Computed values

With HSE06 hybrid DFT, we obtain for Sb substituting for Mg (site 1 of 2) in MgS2O7 [P-1] (16.7% Sb) a calculated maximum gap around the Fermi energy of 3.063 eV, a calculated occupied-unoccupied gap of 2.384 eV, a total spin magnetic moment of the cell of 1 Bohr magnetons and a largest on-site spin moment of 0.299 Bohr magnetons.